DFT results

## the gas-phase dissociative electron attachment e⁻ + SnClI3 → SnClI2⁻ + I
ωB97M-V//ωB97X-D3(BJ) results
remark: not checked against measurements
thermochemical threshold at 0 K: -1.72 eV

## gas-phase dipolar dissociation e⁻ + W(OH) → W⁺ + OH⁻ + e⁻
CCSD(T)//ωB97X-D3(BJ) results
remark: not checked against measurements; a ground state's spin is unsure
thermochemical threshold at 0 K: 10.34 eV

## the gas-phase dissociative electron attachment e⁻ + GeOI → GeO + I⁻
ωB97M-V//ωB97X-D3(BJ) results
remark: not checked against measurements
thermochemical threshold at 0 K: -2.72 eV

## dissociative ionization of gaseous CFClI₂ into CFI₂ + Cl⁺ + 2 e⁻ by electron impact
B2GP-PLYP-D3(BJ)//ωB97X-D3(BJ) results
remark: this method's mean absolute error is over its lab check's limit
thermochemical threshold at 0 K: 15.93 eV

## reaction CHFBr₂(g) + e⁻ → CFBr₂⁻(g) + H(g)
ωB97M-V//ωB97X-D3(BJ) results
remark: not checked against measurements
thermochemical threshold at 0 K: 1.77 eV

## gas-phase dissociative ionization e⁻ + TiCpCl3 → TiCl3⁺ + Cp + 2 e⁻
B2GP-PLYP-D3(BJ)//ωB97X-D3(BJ) results
remark: not checked against measurements
thermochemical threshold at 0 K: 12.28 eV

## gas-phase dissociative ionization e⁻ + Si(iBu)Cl3 → Si(iBu)Cl2⁺ + Cl + 2 e⁻
r2SCAN-D4//ωB97X-D3(BJ) results
remark: not checked against measurements
thermochemical threshold at 0 K: 11.65 eV

## gas-phase dissociative ionization e⁻ + ScCl3(NCMe) → ScCl2(NCMe)⁺ + Cl + 2 e⁻, NCMe: acetonitrile
PBE0-D3(BJ)//ωB97X-D3(BJ) results
remark: not checked against measurements
thermochemical threshold at 0 K: 10.97 eV

## dissociative electron attachment to gas-phase WF₃Cl yielding F⁻ and WF₂Cl
CCSD(T)//ωB97X-D3(BJ) results
remark: not checked against measurements; a ground state's spin is unsure
thermochemical threshold at 0 K: 1.80 eV

## electron-attachment-induced dissociation of gaseous AlCl₃(py) into AlCl₂(py) and a free Cl⁻ ion, py: pyridine
ωB97M-V//ωB97X-D3(BJ) results
remark: not checked against measurements
thermochemical threshold at 0 K: 1.88 eV

## dissociative ionization of gaseous CBr₃I into CBr₂I + Br⁺ + 2 e⁻ by electron impact
B2GP-PLYP-D3(BJ)//ωB97X-D3(BJ) results
remark: this method's mean absolute error is over its lab check's limit
thermochemical threshold at 0 K: 13.90 eV

## ZrH₃⁺ formation from gas-phase ZrH₄ (e⁻ + ZrH₄ → ZrH₃⁺ + H + 2e⁻)
CCSD(T)//ωB97X-D3(BJ) results
remark: not checked against measurements
thermochemical threshold at 0 K: 10.50 eV

## electron-impact ion-pair formation from gas-phase AuCl(CO) giving Au(CO)⁺ and Cl⁻
ωB97M-V//ωB97X-D3(BJ) results
remark: not checked against measurements
thermochemical threshold at 0 K: 8.41 eV

## dissociative ionization of gaseous SbOBr₃ into SbBr₃ + O⁺ + 2 e⁻ by electron impact
B2GP-PLYP-D3(BJ)//ωB97X-D3(BJ) results
remark: not checked against measurements
thermochemical threshold at 0 K: 16.03 eV

## the gas-phase dissociative ionization e⁻ + RuMeF2 → RuMeF + F⁺ + 2 e⁻
ωB97M-V//ωB97X-D3(BJ) results
remark: not checked against measurements
thermochemical threshold at 0 K: 22.11 eV

## the gas-phase dissociative ionization e⁻ + SnH2(OMe2) → SnH2 + Me2O⁺ + 2 e⁻
CCSD(T)//ωB97X-D3(BJ) results
remark: not checked against measurements
thermochemical threshold at 0 K: 10.58 eV

## gas-phase dissociative electron attachment e⁻ + SiCl3(NHMe) → SiCl2(NHMe) + Cl⁻
PBE0-D3(BJ)//ωB97X-D3(BJ) results
remark: not checked against measurements
thermochemical threshold at 0 K: 1.12 eV

## the gas-phase dissociative ionization e⁻ + AlH(SMe) → AlH + SMe⁺ + 2 e⁻
B2GP-PLYP-D3(BJ)//ωB97X-D3(BJ) results
remark: not checked against measurements
thermochemical threshold at 0 K: 11.55 eV

## gas-phase dissociative electron attachment e⁻ + CoCp(C2H4)2 → Co(C2H4)2 + Cp⁻
r2SCAN-D4//ωB97X-D3(BJ) results
remark: not checked against measurements; the double hybrid and the other functionals disagree
thermochemical threshold at 0 K: 1.27 eV

## the gas-phase dissociative electron attachment e⁻ + SiH2ClBr → SiH2Br⁻ + Cl
B2GP-PLYP-D3(BJ)//ωB97X-D3(BJ) results
remark: not checked against measurements
thermochemical threshold at 0 K: 2.71 eV

## gas-phase dissociative electron attachment e⁻ + ZnMe(OiPr) → ZnMe⁻ + OiPr
B2GP-PLYP-D3(BJ)//ωB97X-D3(BJ) results
remark: not checked against measurements
thermochemical threshold at 0 K: 3.10 eV

## electron-attachment-induced dissociation of gaseous GeF₄(thf) into F and a loose complex of fragments with overall formula GeF₃(thf)⁻, thf: tetrahydrofuran
r2SCAN-D4//ωB97X-D3(BJ) results
remark: not checked against measurements
thermochemical threshold at 0 K: 1.78 eV

## gas-phase ion-pair formation e⁻ + MoCp2Br → MoCp2⁺ + Br⁻ + e⁻
PBE0-D3(BJ)//ωB97X-D3(BJ) results
remark: not checked against measurements
thermochemical threshold at 0 K: 5.49 eV

## gas-phase dissociative ionization e⁻ + Mo(iPrCp)2H2 → Mo(iPrCp)2H⁺ (rearranged) + H + 2 e⁻
B2GP-PLYP-D3(BJ)//ωB97X-D3(BJ) results
remark: not checked against measurements; a ground state's spin is unsure
thermochemical threshold at 0 K: 8.51 eV